Task: estimate the PBEsol result for L10 PdNi (remark: doubtful: the cell and its end members may not have kept one structure).
Answer: ΔH_mix from the Fm-3m end members Ni and Pd 34.73 meV atom⁻¹